1. ZrNiSb in F-43m, (111) surface, no spin: r2SCAN meta-GGA surface energy σ 1.22 J m-2
2. Lu15RuW8O48 (lutetium ruthenium tungsten oxide) in P2: r2SCAN meta-GGA modulus of rigidity 82 GPa, Young's modulus E 212 GPa
3. Ga12SbAs2P9 in Cm: the study of doping limits (r²SCAN+rVV10, against HSE06's band edges) EF − EV at the p-type doping limit -1.23 eV, n-type doping limit below the conduction band minimum 0.08 eV
4. Mg3ZnS4 (magnesium zinc sulfide) in P-43m: r2SCAN meta-GGA modulus of rigidity 24 GPa, Young's modulus E 63 GPa
5. TaFe2Cu3 in P6/mmm: DFT (PBEsol) maximum local moment m_max 2.00 μ_B, volume magnetization μ0M 0.00 T, absolute DOS spin polarization at EF 0.00 %, energy advantage of parallel spin alignment over the best alternative arrangement -32 meV per magnetic atom
6. Ba2TeS in R-3m, neutral S vacancy (VS): r²SCAN+rVV10 change in net magnetic moment per vacancy 0.93 μ_B
7. ScTc intermetallic in Pm-3m: r2SCAN meta-GGA modulus of rigidity 18.5 GPa, Young's modulus E 52.9 GPa
8. Ru3Be intermetallic in P63/mmc, (0001) surface plane: r2SCAN meta-GGA surface energy σ 2.17 J m-2
9. W8TcSi (tungsten technetium silicide) in Pmma: r2SCAN meta-GGA bulk modulus 306 GPa
10. MgBe2F6 (magnesium beryllium fluoride) in C2: HSE06 hybrid DFT calculated minimum direct band gap 9.87 eV
11. Sc7O6N2(-212) in P-1: r2SCAN meta-GGA surface energy σ 1.25 J m-2
12. BaCa2O3 in P-3m1: r2SCAN meta-GGA energy separation to the next conduction band at the CBM 2.87 eV, smallest separation ΔE_min to the next band for near-edge hole states 0.06 eV, hole effective mass in the lightest direction 1.41 m_e, maximum eigenvalue of the hole effective-mass tensor 1.74 m_e, energy separation between the VBM and the opposite-spin valence band edge 0.00 eV, vertical energy spacing from the valence band edge to the next band below 0.11 eV
13. K7Na in Fm-3m, (111) surface: r2SCAN meta-GGA (remark: perhaps lowered by a distortion) surface energy σ 0.16 J m-2
14. MgZr4Pt4Au2Pb4Sn(310) in I-4: r²SCAN+rVV10 surface energy σ 1.41 J m-2
15. Na2VCl6 (sodium vanadium chloride) in R-3, (0001) surface plane: HSE06, as a correction to r²SCAN+rVV10 ionization energy (HSE06) 8.47 eV, E_vac − E_CBM (HSE06, most stable face) 6.08 eV
16. CeThO4 (cerium thorium oxide) in P-3m1: r2SCAN meta-GGA theoretical density 8.59 g/cm³, formation energy with respect to competing phases 70 meV atom⁻¹, cohesive energy per atom 7.43 eV per atom
17. PdXe35(11-22) in P-6m2: r²SCAN+rVV10 (remark: perhaps lowered by a distortion) surface energy σ 0.04 J m-2
18. Pt9As6Te2 in Fm-3m: r²SCAN+rVV10 modulus of rigidity 30 GPa, Young's modulus E 82 GPa
19. NbMn intermetallic in Pm-3m: r2SCAN meta-GGA modulus of rigidity 106 GPa, Young's modulus E 277 GPa
20. C12A7 (Ca12Al14O33) in P1: r2SCAN meta-GGA bulk modulus 101 GPa
21. TaCoNi2 intermetallic in Pmmn: r2SCAN meta-GGA maximum local moment m_max 1.39 μ_B, volume magnetization μ0M 0.00 T, absolute DOS spin polarization at EF 0.00 %, energy advantage of parallel spin alignment over the best alternative arrangement -84 meV per magnetic atom
22. Mg3ZnO4 (magnesium zinc oxide) in Cmmm, Li replacing Mg (LiMg): the study of a defect (r²SCAN, against HSE06's band edges) E_f(defect) at EF = (EV + EC)/2 for the most favorable chemical potentials -0.55 eV
23. CePt8 intermetallic in I4/mmm, compare: mixture: BEEF-vdW against the same mixture relaxed again BEEF-vdW energy relative to the mixture of competing phases 47 meV atom⁻¹
24. TiFeNi4Al2 in P4/mmm: r2SCAN meta-GGA cell volume per atom 12.1 Å³/atom
25. LaRh2B2 (lanthanum rhodium boride) in I4/mmm, (001) surface plane, alternative termination: DFT (PBEsol) work function Φ 1.36 eV
26. Al2WO6 (aluminum tungsten oxide) in P321, (01-11) surface plane: r2SCAN meta-GGA surface energy σ 1.08 J m-2
27. Ti9Cd2Tl2Al2C5 in P3m1: r²SCAN+rVV10 cell volume per atom 14.8 Å³/atom
28. rutile-type ZrO2 in P42/mnm: HSE06 hybrid DFT E_form -3.55 eV per atom; vs experiment: ZrO2 (α, monoclinic, P21/c): formation enthalpy = -263.04 kcal/mol (single crystal, 298.15 K)
29. PaOTe in P4/nmm: r2SCAN meta-GGA net spin moment 0.33 μB/atom
30. CuScHf2N4 (copper scandium hafnium nitride) in Cmmm, (100) surface plane: r2SCAN meta-GGA surface energy σ 1.15 J m-2
31. NiPd intermetallic in C2/m: r2SCAN meta-GGA net spin moment 0.59 μB/atom
32. Li2PbZn3O6 (lithium lead zinc oxide) in P31m: r²SCAN+rVV10 cell volume per atom 11.9 Å³/atom